Within HSE06, orthorhombic Rb3CoO2 (space group Pnma) is found to have a calculated smallest direct band-gap energy E_g,dir of 2.77 eV.

Within HSE06, cubic Rb2PbPdBr6 (space group Fm-3m) is found to have a calculated smallest direct band-gap energy E_g,dir of 1.06 eV.

trigonal BaAgRhCl6 (space group P312) was studied in HSE06, where its calculated smallest direct band-gap energy E_g,dir equals 2.93 eV and its calculated band-gap energy (incl. SOC) equals 2.82 eV.

Within HSE06, monoclinic BiMnBr5 (space group C2/c) is found to have a calculated smallest direct band-gap energy E_g,dir of 2.63 eV and a calculated band-gap energy (incl. SOC) of 1.98 eV.

Within HSE06, CdGeN2 (space group I-42d) is found to have a calculated smallest direct band-gap energy E_g,dir of 2.02 eV and a calculated band-gap energy (incl. SOC) of 2.02 eV.

Within HSE06, monoclinic CuMgP2O7 (space group C2) is found to have a calculated smallest direct band-gap energy E_g,dir of 4.04 eV.

Within HSE06, monoclinic RbK3Ag2Bi2 (space group Pm) is found to have a calculated smallest direct band-gap energy E_g,dir of 1.57 eV, a calculated band-gap energy (incl. SOC) of 1.05 eV and a calculated lowest direct bandgap including spin-orbit interaction of 1.25 eV.

Within HSE06, orthorhombic LaTeI (space group Pmmn) is found to have a calculated smallest direct band-gap energy E_g,dir of 2.58 eV, a calculated band-gap energy (incl. SOC) of 2.31 eV and a calculated lowest direct bandgap including spin-orbit interaction of 2.31 eV.

Dy4Po3S4 (space group C2/m) was studied in r²SCAN+rVV10 (remark: 4f levels left out), where its calculated smallest direct band-gap energy E_g,dir equals 1.24 eV, its calculated band-gap energy (incl. SOC) equals 0.99 eV and its calculated lowest direct bandgap including spin-orbit interaction equals 0.99 eV.

Within HSE06, tetragonal Cs2CeBr2Cl4 (space group I4/mmm) is found to have a calculated smallest direct band-gap energy E_g,dir of 2.91 eV, a calculated band-gap energy (incl. SOC) of 2.65 eV and a calculated lowest direct bandgap including spin-orbit interaction of 2.70 eV.

Within HSE06, Ge(NH3)2F4 (space group P21/c) is found to have a calculated smallest direct band-gap energy E_g,dir of 8.12 eV and a calculated band-gap energy (incl. SOC) of 8.05 eV.

RbK2AlAs2 (space group Ibam) was studied in HSE06, where its calculated smallest direct band-gap energy E_g,dir equals 1.11 eV and its calculated band-gap energy (incl. SOC) equals 1.11 eV.

triclinic CaZrGeO5 (space group P-1) was studied in HSE06, where its calculated smallest direct band-gap energy E_g,dir equals 5.68 eV and its calculated band-gap energy (incl. SOC) equals 5.67 eV.

Within r²SCAN, tetragonal Li2HgInF8 (space group I-4m2) is found to have a calculated smallest direct band-gap energy E_g,dir of 0.75 eV and a calculated band-gap energy (incl. SOC) of 0.72 eV.

BaTmF5 (space group C2/c) was studied in HSE06 (remark: 4f levels left out), where its calculated smallest direct band-gap energy E_g,dir equals 9.66 eV.

α-WO3 (space group P4/nmm) was studied in GW (G0W0@r²SCAN), where its calculated smallest direct band-gap energy E_g,dir equals 1.72 eV, its Z_VBM equals 0.72, its Z_CBM equals 0.79, its calculated band-gap energy (incl. SOC) equals 1.67 eV and its calculated lowest direct bandgap including spin-orbit interaction equals 1.67 eV. Measurements on WO3 (P21/c) find a smallest direct gap of 3.5 eV (direct optical gap, photoelectrochemical) and a band gap of 2.6 eV (bulk).

orthorhombic Sr(AsF6)(BF4) (space group Pnma) was studied in HSE06, where its calculated smallest direct band-gap energy E_g,dir equals 8.02 eV and its calculated band-gap energy (incl. SOC) equals 8.02 eV.

Within HSE06, monoclinic C10H6F4O4 (space group P21/c) is found to have a calculated smallest direct band-gap energy E_g,dir of 4.04 eV and a calculated band-gap energy (incl. SOC) of 4.01 eV.

Fr2BrCl7 (space group I4/mmm) was studied in r²SCAN+rVV10, where its calculated smallest direct band-gap energy E_g,dir equals 2.19 eV, its calculated band-gap energy (incl. SOC) equals 2.14 eV and its calculated lowest direct bandgap including spin-orbit interaction equals 2.14 eV.

monoclinic Eu3V2O8 (space group C2) was studied in r²SCAN, where its calculated smallest direct band-gap energy E_g,dir equals 0.24 eV.

triclinic Tl3B3Se10 (space group P-1) was studied in HSE06, where its calculated smallest direct band-gap energy E_g,dir equals 2.18 eV, its calculated band-gap energy (incl. SOC) equals 2.03 eV and its calculated lowest direct bandgap including spin-orbit interaction equals 2.07 eV.

Within HSE06, monoclinic InTiSnCl6 (space group C2) is found to have a calculated smallest direct band-gap energy E_g,dir of 2.61 eV and a calculated band-gap energy (incl. SOC) of 2.44 eV.

Within HSE06, monoclinic CaCm2Te4 (space group P2/m) is found to have a calculated smallest direct band-gap energy E_g,dir of 1.29 eV and a calculated band-gap energy (incl. SOC) of 0.98 eV.

Within r²SCAN, monoclinic NH4CmP4O12 (space group C2/c) is found to have a calculated smallest direct band-gap energy E_g,dir of 5.54 eV.